Computed values

Calculations on MnFe2Ge3 in Cmmm with DFT (r2SCAN) yield a net magnetic moment of 0.00 μB per atom.
With DFT (r2SCAN), we obtain for MnAlSi in P4/nmm a net magnetic moment of 0.71 μB per atom.
With DFT (r2SCAN), we obtain for ordered In$_{0.5}$Al$_{0.5}$As in P$\bar{4}$m2, tetragonal a net magnetic moment of 0.00 μB per atom.
Calculations on Ag$_{15}$Al$_8$B$_8$Se$_{32}$Br in P2, monoclinic with r²SCANh yield a net magnetic moment of 0.00 μB per atom.